Simulation summary

YPtP (P63/mmc) was studied in r2SCAN, where its theoretical density equals 9.17 g cm⁻³, its energy relative to the most stable decomposition products equals 9 meV/atom, its E_coh per atom equals 5.90 eV atom⁻¹ and its Fermi-level density of states equals 0.42 per eV per atom. K2HfS3 (C2/m) (gap: HSE06, wavelength: 589, thickness: 500) was studied in an independent-particle absorption spectrum (r2SCAN, shifted to HSE06's gap), where its computed offset of the absorption edge above E_g equals 0.18 eV, its index of refraction n for 589 nm light equals 2.35 and its birefringence Δn at 589 nm equals 0.108. Within r2SCAN, Rb3Mn2Br7 (I4/mmm, #139) is found to have a magnetic polarization (J = μ_0M) from r2SCAN of 0.00 T. BaIn2O2S2 (P-6m2, #187) was studied in r2SCAN, where its theoretical density equals 4.32 g cm⁻³, its energy relative to the most stable decomposition products equals 203 meV/atom and its E_coh per atom equals 4.22 eV atom⁻¹.